[GGA-PBEsol] Sc15Ru8OsPt7Si [Cm]: volumetric mass density = 9.89 g cm⁻³, E_hull (compound itself excluded from the hull) = 51 meV per atom, total DOS at the Fermi energy = 0.22 per eV per atom
[r²SCAN] CaTe2O7 [P3121], copper interstitial defect (Cu_i) (remark: may include the filling of a band): Cu binding energy (one added atom) = 1.16 eV
[r²SCAN] CsRb2Cu3V2O8 [R-3m]: enthalpy of formation = -1.9 eV atom⁻¹
[r²SCAN] FePt8 [I4/mmm]: shear modulus = 87 GPa, Young modulus = 235 GPa
[r²SCAN] NaAgF2 [R-3m]: optical dielectric constant calculated with r2SCAN = 2.71
[r²SCAN+rVV10, without spin-orbit coupling, averaged at 300 K, over all directions] Gd3NbO7 [Cmcm]: average hole effective mass = 2.10 m0
[HSE] Sr3Lu2Si3O12 [Ia-3d]: calculated VBM–CBM gap = 5.2 eV
[HSE] Lu2MnMo2O12 [Pbcn]: calculated VBM–CBM gap = 1.9 eV
[r²SCAN] Hf7B10N2 [P-3m1] (remark: the magnetic order is undecided): largest atomic magnetic moment = 0.07 Bohr magnetons, μ_0M_s = 0.02 T, absolute spin polarisation at the Fermi level = 6 %
[r²SCAN+rVV10] CdZnS2 [I-42d]: volume per atom = 22 A^3/atom
[r²SCAN+D4] LiOH [P4/nmm]: shear modulus = 11 GPa, Young modulus = 30 GPa
[r²SCAN+U] NiTeO3 [P63]: net magnetization = 0.0 μB per atom
[r²SCAN] Y2Pd5Si2 [P4/mmm], (001) surface: specific surface energy = 1.3 J m-2
[the study of doping limits (r²SCAN, against HSE06's band edges)] Zn2Mo3O8 [P63mc]: p-type pinning level E_pin − E_VBM = 0.66 eV, n-type Fermi-level limit below E_C = -0.14 eV
[vdW-DF3-opt2] Tl2Pb2O3 [R-3m]: enthalpy of formation = -0.9 eV atom⁻¹
[r²SCAN] LaY(BO3)2(110) surface [Pmc21]: ionization energy = 7.4 eV